DFT results

HSE06 predicts that the In_Ga⁰ defect (next to 3 As and 1 Sb) in ordered In₀.₄Ga₀.₆As₀.₆Sb₀.₄ (Cm) (30-atom cell, from the pure elements) (remark: doubtful: it includes the strain energy of another functional's geometry) has an E_f of 0.11 eV.
PBEsol predicts that the (100) surface of GdAu2Si2 (I4/mmm) (8.5 Å film) has a magnetic moment of 1.42 Bohr magnetons per atom.
r2SCAN gives Ba4CuPt7 (C2221) (middle pair) an electronic density of states near the Fermi level (within about 0.4 eV) of 0.417 states/eV per atom and a defect pairing energy (negative when pairing is favourable) of 0.009 eV.
PBEsol predicts that the V_Sn⁰ defect in Co1 Sn2 Y6 (P31m) (27-atom cell) has an electronic density of states near the Fermi level (within about 0.4 eV) of 1.288 states/eV per atom.